Calculated properties

With r2SCAN+rVV10, we obtain for a surface Hf atom (bonded to 6 O, and to O of the adsorbate; 2.0 Å below the adsorbate-free surface's top heavy atom) beside reacted COS (turned into CHO2S (with OH from the slab, on Hf)) on surface-hydroxylated m-HfO2(-111) (2.3 OH_t and 2.3 OH_br per nm²) (adsorbed at a surface density of 0.76 × 10¹⁴ per cm²) (remark: other products may be lower) a shortest Hf-O bond distance of 2.07 angstrom, a longest Hf-O bond distance of 2.20 angstrom and a length of the Hf-O bond to the adsorbed species of 2.21 angstrom.